Computed values

CaMgO<sub>4</sub>Sr<sub>2</sub> in #119 / r²SCAN+D3(BJ) / volume: 14.4 Å³/atom
C<sub>2</sub>SSiTi<sub>4</sub> in #187 / HSE06 / computed band gap: 0.00 eV
VGe2 in I4/mmm, +5.4% shear strain between [001] and [110] / AM05 / density of states within about 0.2 eV of the Fermi level: 0.430 states/eV per atom / mean Fermi velocity: 4.732 10⁵ m/s / energy relative to the unstrained cell: 20.75 meV/atom / shear stress: 8.625 GPa
wurtzite beryllium monoxide in #186, [0001], [1-100] shear strain component = +5.4% / r2SCAN / energy relative to the unstrained cell: 9.173 meV/atom / shear stress: 7.882 GPa
C<sub>2</sub>SiSnY<sub>6</sub> in #225 / HSE06 / Poisson's ratio (Hill average): 0.186 / longitudinal speed of sound in a polycrystal: 5.955 km/s / transverse speed of sound in a polycrystal: 3.700 km/s / elastic Debye temperature: 429.5 K
AgAl<sub>3</sub>Ge<sub>2</sub>Mg<sub>3</sub> in #189 / revTPSS / volume: 17.9 Å³/atom
Al<sub>5</sub>IrNi<sub>2</sub>Ru<sub>2</sub> in #99 / r2SCAN / volume: 12.7 Å³/atom
CFO<sub>3</sub>RbSr in #187, under biaxial strain of +2% in the (10-10) plane / LDA / computed band gap: 4.01 eV
Pb<sub>5</sub>Se<sub>4</sub>Te in #166 / HISS+SOC / volume: 29.8 Å³/atom
O<sub>5</sub>Sc<sub>2</sub>Sr<sub>2</sub> in #12 / SevenNet-0 (machine-learned potential) / bulk modulus: 77 GPa
Au<sub>3</sub>Mg<sub>2</sub>W in #123 / HSE06 / computed band gap: 0.00 eV
Mg4Pd3In in P4/mmm, on the lattice of Mg4Ag3In / SCAN+rVV10 / density of states within about 0.2 eV of the Fermi level: 0.351 states/eV per atom
AsIn<sub>6</sub>N<sub>4</sub>P in #156 / r2SCAN / density: 6.228 g/cm³ / mean distance to the nearest neighbour: 2.248 Å / lattice constant a: 3.751 Å / lattice constant c: 18.62 Å
L12 GeMn<sub>3</sub> in #221 / HSE06 / computed band gap: 0.00 eV [experiment: GeMn3 (phase not stated): band gap 0 eV (a metal, no gap)]
Hf2ZrRh in P4/mmm, -1.6% uniaxial strain along [110] / PBEsol / volume: 19.1 Å³/atom
Cd<sub>3</sub>Se<sub>2</sub>Te in #156 / sX-LDA / volume: 29.8 Å³/atom
iron thiogallate in #12 / r²SCAN+rVV10 (remark: doubtful: a missing or small moment may come from starting with too little spin, or none) / formation energy: -0.74 eV/atom
FeSn4 in I4/mmm / PBEsol / density: 7.843 g/cm³ / mean distance to the nearest neighbour: 2.648 Å / lattice constant a: 4.340 Å / lattice constant c: 11.93 Å / mean distance from the Fe site to its 8 nearest neighbours: 2.648 Å
CInTa<sub>2</sub> in #160 / r2SCAN / volume: 15.5 Å³/atom
S<sub>8</sub>Sn<sub>2</sub>TiW in #12 / PBEsol / density of states within about 0.4 eV of the Fermi level: 0.426 states/eV per atom / shear modulus (Hill average): 23.57 GPa / Young's modulus (Hill average): 58.07 GPa / Poisson's ratio (Hill average): 0.232 / longitudinal speed of sound in a polycrystal: 3.823 km/s / transverse speed of sound in a polycrystal: 2.259 km/s
Au<sub>5</sub>LaZn in #119 / r2SCAN / formation energy: -0.54 eV/atom
AuGaSSe in #5 / r²SCAN+D3(BJ) / electron effective mass: 0.65 m_e
CdCuOS in P4/nmm / optB88-vdW / computed band gap: 0.00 eV
In<sub>2</sub>PdSn in #65 / HSE06 (remark: without LO-TO splitting) / highest zone-center phonon: 199 cm-1
AuRbSe in #63 / WC / computed band gap: 1.68 eV
Mg2CdHgZn2Te6 in P2, -1.2% biaxial strain in the (001) plane / vdW-DF-cx / computed band gap: 0.48 eV
S<sub>2</sub>Te<sub>2</sub>TiW in #187 / PBEsol / magnetic moment: 0.03 μB/atom
MoReS<sub>3</sub>Te in #156, at 3 gigapascals / r²SCAN+D3(BJ) / volume: 18.2 Å³/atom
BaFPt in #166 / PBEsol / electron effective mass: 0.32 m_e
Pb<sub>5</sub>S<sub>3</sub>Se<sub>2</sub> in #166, -1.5% [0001] uniaxial strain / LDA / energy relative to the unstrained cell: 0.965 meV/atom / uniaxial stress, positive in tension: -0.765 GPa
Mo<sub>3</sub>NbTi in #160 / HSE06 / formation energy: -0.14 eV/atom
Lu2MoO6 in I-42m / PBEsol / lowest optical phonon at the zone centre (negative if imaginary): 71.59 cm⁻¹ / mean electronic relative permittivity: 4.340 / long-wavelength refractive index (mean over directions): 2.083 / birefringence (extraordinary less ordinary index): -0.031